compound	space group	system	theory	remark	result	observed
V2TaSi6	C222	-	r²SCAN	-	mean density of states in a window of roughly ±0.2 eV centred on EF 0.450 states/eV per atom	-
Al5Sc4Mg(110) slab	P4/mmm	film thickness 4.5 Å	GGA-PBEsol	-	work function φ 3.52 eV	-
ZnSnPb4Te6	P1	neutral Pb vacancy (site 2 of 4), 36-atom supercell	HSE06	-	calculated largest Eg near the Fermi energy 0.584 eV; calculated energy gap between occupied and unoccupied states 0.000 eV	-
CuMgP(110) slab	F-43m	film thickness 10.2 Å	r²SCAN+D4	-	calculated band gap 0.62 eV	-
Ag2Cu4AsPS8	Pm	-	HSE06	-	mean separation ⟨d⟩ between phosphorus and its 4 closest neighbors 2.061 Å; mean separation ⟨d⟩ between arsenic and its 4 closest neighbors 2.191 Å	-
Mo3Ta3S5NSe6	-	ultrathin sheet, close dopant pair	GGA-PBEsol	doubtful: the cells may differ in a second way, such as a distortion that only some of them made, so their differences needn't come from the stated change	mean density of states in a window of roughly ±0.4 eV centred on EF 0.463 states/eV per atom	-
Sc4ZrAg	P4/mmm	(101) surface, 9.3 Å film	optB86b-vdW	doubtful: it includes the strain energy of another functional's geometry	surface energy 1.54 J/m²	-
NiPd	-	(11-20) thin film, thickness: approx. 8 Å	GGA-PBEsol	-	magnetization M 0.53 Bohr magnetons per atom	-
MoNbTa2Se8	Imm2	neutral interstitial Ta, 24-atom supercell, elemental reference states	HSE06	doubtful: it includes the strain energy of another functional's geometry	ΔEf -1.13 eV	-
SrNiSO2	Cmcm	-	PET-MAD-S 1.6 (machine-learned potential)	-	highest phonon frequency at q = 0 for the cell used in the calculation 598.0 1/cm	-
MnCu4S5	I-4	(100) surface, 8.1 Å film	BEEF-vdW	-	mean density of states in a window of roughly ±0.2 eV centred on EF 0.362 states/eV per atom; spin polarization ratio near the Fermi energy 56.35 %; maximum local spin moment 1.454 μB	-
In5GaP4Sb2	C222	-	r²SCAN	-	cell length a 6.044 Å; lattice parameter b 18.13 Å; lattice parameter c 6.042 Å	-
ordered Sr1.5Ca0.5SnO4	Amm2	-	HSE06	-	average nearest-neighbor distance for calcium atoms 2.306 Å	-
HfKO3(110) slab	C2/c	film thickness 7.7 Å	LAK	-	calculated minimum direct energy gap 3.467 eV	-
Sn2CaSe3	C2/m	-	PET-OMat-S (machine-learned potential)	-	formation enthalpy -0.94 eV per atom	-
BeAg2I4	I-42m	(101) surface, 16.7 Å film	r²SCAN	-	surface energy 0.10 J/m²	-
ZrHfO	P3m1	-	HSE06	doubtful: it includes the strain energy of another functional's geometry	formation enthalpy -1.86 eV per atom	-
CuPtCo(100) slab	I4mm	film thickness 10.6 Å	r²SCAN	-	work function φ 4.64 eV	-
PdSr3P4(100) slab	Immm	film thickness 11.5 Å	r²SCAN	-	mean distance to the closest neighbouring atom 2.557 Å; distance between the top and bottom atomic planes of the slab 9.381 Å; shortest interatomic distance 2.146 Å	-
Al12Mn	Im-3	Mn-site Co, site fraction 1/4	r²SCAN	-	cell length a 7.414 Å; average bond length at the dopant site (12 nearest neighbors) 2.656 Å; ΔV_atom/V_atom -0.051 %	-
AlMo2Ti	F-43m	Al-site Ni, site fraction 1/16	r²SCAN	-	mean density of states in a window of roughly ±0.4 eV centred on EF 0.783 states/eV per atom	-
gray As	R-3m	sheet, 4 layers	LDA	-	work function φ 4.70 eV	As (R-3m): work function 4.72 eV (photoelectric)
Al2GaB2N5	Imm2	-	r²SCAN	-	calculated minimum direct energy gap 3.421 eV	-
Y4RuCu3	-	(110) film, about 7 Å thick, with Zn for the outermost Cu	EV93	-	work function φ 3.15 eV	-
Rb2KRhCl6	P-3m1	(11-20) surface, 10.5 Å film	HSE06	-	calculated minimum direct energy gap 3.243 eV	-
RbTlS	P3m1	(11-20) surface, 8.6 Å film	HISS	-	conduction band minimum below the vacuum level 1.58 eV	-
Al3NiMn2	P4/mmm	-	SevenNet-0 (machine-learned potential)	without LO-TO splitting	highest optical phonon frequency at Γ 339 1/cm	-
LaCu2O4	I41/a	neutral O vacancy, 28-atom cell	r²SCAN+D4	-	mean density of states in a window of roughly ±0.4 eV centred on EF 0.228 states/eV per atom; spin polarization ratio near the Fermi energy 44.32 %; net spin magnetisation per cell 4 μB; maximum local spin moment 0.508 μB	-
AlAgO2	Pna21	Ag-site Ru, site fraction 1/8	HSE06	-	calculated energy gap between occupied and unoccupied states 0.164 eV; maximum local spin moment 2.554 μB	-
CuRh3Ti2	P-3m1	-	GGA-PBEsol	-	bulk elastic modulus 219 GPa	-
PtAg3	-	(010) film, about 8 Å thick ({110} on the underlying cubic axes), with Cu for the outermost Ag	r²SCAN	-	calculated band gap 0.00 eV	-
La2SiO5	P21/c	La-site Sr (7-fold site), site fraction 1/8	GGA-PBEsol	-	net spin magnetisation per cell 1 μB; maximum local spin moment 0.288 μB	-